Task: estimate the r2SCAN result for Rh2Si (space group Pnma, orthorhombic) (structure type Co2Si, lattice parameters b < a < c, [100] tensile test under uniaxial stress conditions).
Answer: true tensile stress at 15% strain 10.2 GPa, true tensile stress at 17.5% strain 11.7 GPa, true tensile stress at 18.8% strain 11.8 GPa, true tensile stress at 20% strain 11.7 GPa and true tensile stress at 22.5% strain 10.4 GPa

Q: What does PBEsol give for zirconia (ZrO2) (space group Pca21, orthorhombic) (polar orthorhombic structure with a > c > b, pulled along [001], all other stress components relaxed to zero)?
A: The true tensile stress at 1% strain is 3.13 GPa, the true tensile stress at 2.5% strain is 7.84 GPa, the true tensile stress at 5% strain is 15.3 GPa, the true tensile stress at 6.2% strain is 18.4 GPa, the true tensile stress at 7.5% strain is 20.8 GPa and the true tensile stress at 8.3% strain is 21.4 GPa.

Task: estimate the r2SCAN result for niobium nitride (NbN) (space group Fm-3m, cubic) (uniaxial strain εzz, z ⊥ (111), εxx = εyy = εxy = 0) (remark: in r2SCAN the structure is unstable, or nearly so, even before it's strained).
Answer: true tensile stress at 1.2% strain 4.77 GPa, true tensile stress at 3% strain 11.5 GPa, true tensile stress at 6% strain 21.9 GPa, true tensile stress at 9% strain 30.5 GPa, true tensile stress at 12% strain 37.6 GPa and true tensile stress at 15% strain 43.0 GPa

Task: estimate the RPBE result for an ordered alloy with Zr on 1 of 16 Cu sites in Cu (space group Fm-3m) (neutral Cu15Zr cell of symmetry Fmmm, in tension along [110], other stresses relaxed).
Answer: true tensile stress at 10% strain 2.16 GPa

Task: estimate the PBEsol result for cobalt monosilicide (CoSi) (space group P213, cubic) (B20 structure, tension along [110], transverse stresses relaxed).
Answer: true tensile stress at 13.2% strain 25.9 GPa, true tensile stress at 14.1% strain 25.9 GPa, true tensile stress at 14.5% strain 25.8 GPa and true tensile stress at 15% strain 24.7 GPa

Task: estimate the PBEsol result for Al3Sc (space group Pm-3m) (L12 structure, under a constant hydrostatic tension of 2 GPa, in tension along [111], other stresses relaxed, stress and strain counted from the hydrostatic state).
Answer: true tensile stress at 1% strain 1.66 GPa, true tensile stress at 2.5% strain 3.88 GPa, true tensile stress at 5% strain 6.93 GPa, true tensile stress at 7.5% strain 9.33 GPa, true tensile stress at 10% strain 11.3 GPa and true tensile stress at 12.5% strain 12.7 GPa

Task: estimate the optB88-vdW result for tin disulfide (SnS2) (space group P-3m1, trigonal) (1T polytype, uniaxial tension along [2-1-10], all other stress components relaxed) (remark: past the first instability in r2SCAN+rVV10).
Answer: true tensile stress at 17.5% strain 9.29 GPa, true tensile stress at 20% strain 9.72 GPa, true tensile stress at 22.5% strain 10.0 GPa, true tensile stress at 25% strain 10.2 GPa, true tensile stress at 27.5% strain 10.3 GPa and true tensile stress at 30% strain 10.2 GPa

Task: estimate the RPBE result for aluminum arsenide (AlAs) (space group F-43m, cubic) (uniaxial strain εzz, z ⊥ (100), εxx = εyy = εxy = 0).
Answer: true tensile stress at 36% strain 20.0 GPa, true tensile stress at 39% strain 19.9 GPa and true tensile stress at 42% strain 19.6 GPa

Task: estimate the RPBE result for RuO2 (space group P42/mnm) (rutile-type structure, in tension along [110], other stresses relaxed) (remark: past the first instability in r2SCAN).
Answer: true tensile stress at 5% strain 16.0 GPa, true tensile stress at 6.2% strain 18.5 GPa, true tensile stress at 7.5% strain 20.5 GPa and true tensile stress at 8.8% strain 21.2 GPa

Q: What does PBEsol give for zinc selenide (ZnSe) (space group F-43m, cubic) (tensile axis ∥ [110], all other σij = 0)?
A: The true tensile stress at 30% strain is 9.31 GPa.

Q: What does RPBE give for niobium phosphide (NbP) (space group I41md, tetragonal) (NbAs-type phase, stretched in the [001] direction under uniaxial stress conditions)?
A: The true tensile stress at 1% strain is 1.96 GPa, the true tensile stress at 2.5% strain is 4.70 GPa, the true tensile stress at 5% strain is 8.93 GPa, the true tensile stress at 7.5% strain is 12.6 GPa, the true tensile stress at 10% strain is 16.0 GPa and the true tensile stress at 12.5% strain is 19.1 GPa.

Task: estimate the PBEsol result for zirconium carbide (ZrC) (space group Fm-3m, cubic) (tensile axis ∥ [100], all other σij = 0) (remark: past the first instability in r2SCAN).
Answer: true tensile stress at 25% strain 32.5 GPa

Q: What does PBEsol give for NaCl (space group Fm-3m) (in tension along [111], other stresses relaxed)?
A: The true tensile stress at 1% strain is 0.32 GPa, the true tensile stress at 2.5% strain is 0.79 GPa, the true tensile stress at 5% strain is 1.64 GPa, the true tensile stress at 7.5% strain is 2.52 GPa, the true tensile stress at 10% strain is 3.40 GPa and the true tensile stress at 12.5% strain is 4.29 GPa.

Q: What does r2SCAN give for tungsten carbide (WC) (space group P-6m2, hexagonal) (WC prototype, tensile loading in the [2-1-10] direction at fixed hydrostatic pressure P = 8 GPa, other stresses relaxed, stress and strain referenced to equilibrium at P)?
A: The true tensile stress at 15% strain is 62.7 GPa, the true tensile stress at 17.5% strain is 67.4 GPa, the true tensile stress at 20% strain is 70.7 GPa, the true tensile stress at 22.5% strain is 72.0 GPa, the true tensile stress at 25% strain is 71.7 GPa and the true tensile stress at 27.5% strain is 70.6 GPa.

Task: estimate the r2SCAN result for an ordered alloy with Ag on 1 of 16 Ru sites in Ru (space group P63/mmc) (neutral Ru15Ag cell of symmetry P-6m2, in tension along [0001], other stresses relaxed) (remark: run without spin, though a magnetic state lies lower at the highest stress).
Answer: true tensile stress at 1% strain 5.02 GPa, true tensile stress at 2.5% strain 12.0 GPa, true tensile stress at 5% strain 21.8 GPa, true tensile stress at 7.5% strain 28.3 GPa, true tensile stress at 8.8% strain 30.2 GPa and true tensile stress at 10% strain 30.7 GPa

Task: estimate the RPBE result for InP (space group P63mc) (wurtzite structure, in tension along [0001], other stresses relaxed).
Answer: true tensile stress at 15% strain 9.28 GPa, true tensile stress at 16.2% strain 9.10 GPa and true tensile stress at 17.5% strain 8.73 GPa

Task: estimate the PBEsol result for NbAl3 (space group I4/mmm) (D022 structure, in tension along [101], other stresses relaxed).
Answer: true tensile stress at 15% strain 21.0 GPa, true tensile stress at 16.5% strain 21.1 GPa, true tensile stress at 17.5% strain 21.0 GPa, true tensile stress at 18.8% strain 20.6 GPa and true tensile stress at 20% strain 19.8 GPa

Q: What does r2SCAN give for SiO2 (space group P41212) (α-cristobalite structure, in tension along [001], other stresses relaxed) (remark: past the first instability in r2SCAN)?
A: The true tensile stress at 45% strain is 53.1 GPa, the true tensile stress at 47.5% strain is 56.9 GPa, the true tensile stress at 50% strain is 60.5 GPa and the true tensile stress at 51.2% strain is 62.0 GPa.

Task: estimate the r2SCAN result for beryllium oxide (BeO) (space group P63mc, hexagonal) (WZ, [0001] tension, other σij = 0).
Answer: true tensile stress at 1% strain 4.57 GPa, true tensile stress at 2.5% strain 11.1 GPa, true tensile stress at 5% strain 20.8 GPa, true tensile stress at 7.5% strain 28.1 GPa, true tensile stress at 8.8% strain 30.2 GPa and true tensile stress at 10% strain 31.2 GPa

Q: What does PBEsol give for VN (space group Fm-3m) (in tension along [100], other stresses relaxed) (remark: in r2SCAN the structure is unstable, or nearly so, even before it's strained)?
A: The true tensile stress at 15% strain is 34.5 GPa, the true tensile stress at 17.5% strain is 34.0 GPa and the true tensile stress at 20% strain is 33.0 GPa.

Task: estimate the RPBE result for iron monoaluminide (FeAl) (space group Pm-3m, cubic) (tensile axis ∥ [110], all other σij = 0) (remark: past the first instability in r2SCAN).
Answer: true tensile stress at 22.5% strain 32.6 GPa, true tensile stress at 25% strain 33.1 GPa, true tensile stress at 27.5% strain 33.2 GPa, true tensile stress at 30% strain 32.9 GPa and true tensile stress at 32.5% strain 32.3 GPa